Computed values

| crystal | symmetry | functional | result |
|---|---|---|---|
| LaAs₅ | P2₁/m, #11 | r2SCAN + spin-orbit coupling | spin splitting ΔEVB 0.00 meV; linear spin-splitting coefficient for holes 0.00 eV Å; conduction-band spin splitting 0.00 meV; conduction band spin splitting parameter αc 0.00 eV Å |
| C₁₅H₁₀AgN₅O₄ | P2₁, #4 | r2SCAN + spin-orbit coupling | spin splitting ΔEVB 0.00 meV; conduction-band spin splitting 2 meV |
| RbInThBr6 | P-31c | r2SCAN + spin-orbit coupling | spin splitting ΔEVB 0.00 meV; linear spin-splitting coefficient for holes 0.00 eV Å; conduction-band spin splitting 0.00 meV; conduction band spin splitting parameter αc 0.00 eV Å |
| CaZnZr2N4 | Cmcm | r2SCAN + spin-orbit coupling | spin splitting ΔEVB 0.00 meV; linear spin-splitting coefficient for holes 0.00 eV Å; conduction-band spin splitting 0.00 meV; conduction band spin splitting parameter αc 0.00 eV Å |
| YSb₃Te₆ | P2₁/m, #11 | r2SCAN + spin-orbit coupling | spin splitting ΔEVB 0.00 meV; linear spin-splitting coefficient for holes 0.00 eV Å; conduction-band spin splitting 0.00 meV; conduction band spin splitting parameter αc 0.00 eV Å |
| KCuTiSe₂S | P2₁/m, #11 | r2SCAN + spin-orbit coupling | spin splitting ΔEVB 0.00 meV; linear spin-splitting coefficient for holes 0.00 eV Å; conduction-band spin splitting 0.00 meV; conduction band spin splitting parameter αc 0.00 eV Å |
| Pb(SeH)I | P63mc | r2SCAN + spin-orbit coupling | spin splitting ΔEVB 120 meV; conduction-band spin splitting 51 meV; conduction band spin splitting parameter αc 0.81 eV Å |
| CsKHgBr4 | P21/m | r2SCAN + spin-orbit coupling | spin splitting ΔEVB 0.00 meV; linear spin-splitting coefficient for holes 0.00 eV Å; conduction-band spin splitting 0.00 meV; conduction band spin splitting parameter αc 0.00 eV Å |